- Bi$_5$In$_5$Ca$_2$ in C2/m: r2SCAN+rVV10 unscreened plasma energy of free electrons 3.07 eV, least unscreened plasma energy over polarisations 1.89 eV, lowest plasmon 11.93 eV, plasmonic quality −ε1/ε2 at 633 nm 0.26, sunlight absorbed by an opaque piece 33 %, daylight through a 10 nm film 17 %
- Y4Au5In in P4/mmm: DFT-r2SCAN unscreened plasma energy of free electrons 4.70 eV, least unscreened plasma energy over polarisations 3.81 eV, lowest plasmon 12.08 eV, plasmonic quality −ε1/ε2 at 633 nm 0.50, sunlight absorbed by an opaque piece 36 %, daylight through a 10 nm film 36 %
- AuNi$_4$Zr in F$\bar{4}$3m: DFT-r2SCAN unscreened plasma energy of free electrons 3.31 eV, plasmonic quality −ε1/ε2 at 633 nm 0.46, sunlight absorbed by an opaque piece 37 %, daylight through a 10 nm film 24 %, mean interband ε2 from 800 to 2500 nm 57
- Al$_4$Mg$_2$Sr$_3$ in C2/m: DFT-r2SCAN unscreened plasma energy of free electrons 2.97 eV, least unscreened plasma energy over polarisations 2.26 eV, lowest plasmon 11.05 eV, plasmonic quality −ε1/ε2 at 633 nm 0.14, sunlight absorbed by an opaque piece 43 %, daylight through a 10 nm film 28 %
- RhErGe in Pnma: DFT-r2SCAN unscreened plasma energy of free electrons 3.08 eV, least unscreened plasma energy over polarisations 2.60 eV, lowest plasmon 16.38 eV, sunlight absorbed by an opaque piece 50 %, daylight through a 10 nm film 29 %, width of hyperbolic range 0.00 eV
- InTcPu$_2$ in P4/mmm: DFT-r2SCAN unscreened plasma energy of free electrons 3.46 eV, least unscreened plasma energy over polarisations 1.46 eV, lowest plasmon 11.95 eV, plasmonic quality −ε1/ε2 at 633 nm 0.27, sunlight absorbed by an opaque piece 35 %, daylight through a 10 nm film 19 %
- MnGe$_2$ in I4/mcm: DFT-r2SCAN unscreened plasma energy of free electrons 4.37 eV, lowest plasmon 18.34 eV, sunlight absorbed by an opaque piece 39 %, daylight through a 10 nm film 17 %, mean interband ε2 from 800 to 2500 nm 45
- Zn$_5$Y$_4$Ba in P4/mmm: DFT-r2SCAN unscreened plasma energy of free electrons 3.52 eV, least unscreened plasma energy over polarisations 2.42 eV, lowest plasmon 11.71 eV, sunlight absorbed by an opaque piece 45 %, daylight through a 10 nm film 28 %, width of hyperbolic range 0.00 eV
- Au$_3$Ca in Pmmn: DFT-r2SCAN unscreened plasma energy of free electrons 5.93 eV, least unscreened plasma energy over polarisations 5.70 eV, plasmonic quality −ε1/ε2 at 633 nm 0.82, sunlight absorbed by an opaque piece 31 %, daylight through a 10 nm film 35 %, width of hyperbolic range 0.00 eV
- Ta2WSeS5 in Cm: r2SCAN+rVV10 unscreened plasma energy of free electrons 2.82 eV, least unscreened plasma energy over polarisations 0.43 eV, lowest plasmon 1.12 eV, width of clear window above plasmon 1.04 eV, sunlight absorbed by an opaque piece 69 %, daylight through a 10 nm film 71 %
- SrCa2Zn3 in P4/mmm: DFT-r2SCAN unscreened plasma energy of free electrons 5.40 eV, least unscreened plasma energy over polarisations 4.84 eV, lowest plasmon 9.53 eV, plasmonic quality −ε1/ε2 at 633 nm 0.47, sunlight absorbed by an opaque piece 31 %, daylight through a 10 nm film 39 %
- Sn$_4$Ag$_3$ScSr$_2$ in P$\bar{4}$m2: DFT-r2SCAN unscreened plasma energy of free electrons 3.91 eV, least unscreened plasma energy over polarisations 0.95 eV, lowest plasmon 11.80 eV, plasmonic quality −ε1/ε2 at 633 nm 0.10, sunlight absorbed by an opaque piece 45 %, daylight through a 10 nm film 34 %